Task: estimate the r²SCAN result for a Ga atom (bonded to 6 O; to 5 O without the defect; 3.61 Å from the defect) at an O vacancy (charge 0; the missing O was bonded to 3 In and 1 Zn; nearest metals In at 1.5 Å, In at 2.0 Å, In at 2.4 Å, Zn at 2.5 Å and Zn at 3.1 Å) in amorphous-phase InGaZnO4 (remark: not checked against measurements; a learned potential made the glass; with the core hole its sign may differ).
Answer: initial-state Ga 1s binding-energy shift (relative to its element's mean in the defect-free film) 0.08 eV and initial-state Ga 1s binding-energy shift (relative to the same atom without the defect) -0.21 eV

Task: estimate the ωB97M-V/SMD//B3LYP-D4 result for the first intermediate in the aqueous cleavage of the Si-O bond of Si(OSi(OH)3)(OH)2-OSi(OH)3 (a cluster model of SiO2) by water (3 further explicit waters, in pure water, associative path; at this point: adduct).
Answer: Si-O Wiberg bond order (bond to the leaving group) 0.62, intrinsic atomic orbital charge on the central Si 1.87 e and intrinsic atomic orbital charge on the leaving O -1.02 e

Task: estimate the r²SCAN+rVV10 result for substitutional Cr on the Mo site (Cr_{Mo}) in 2H-MoSe2.
Answer: Bader charge of the Cr atom (defect charge -1) 1.10 e

Q: What does ωB97M-V//PBE0-D3(BJ) give for the gas-phase reaction La(SiMe3)Cl2 → LaCl2 + SiMe3 (remark: not checked against measurements)?
A: The bond dissociation enthalpy at 298 K is 240.5 kJ/mol, the Gibbs energy of reaction at 298 K and 1 bar is 191 kJ/mol, the Gibbs energy of reaction at 500 K and 1 bar is 155 kJ/mol and the Gibbs energy of reaction at 700 K and 1 bar is 119 kJ/mol.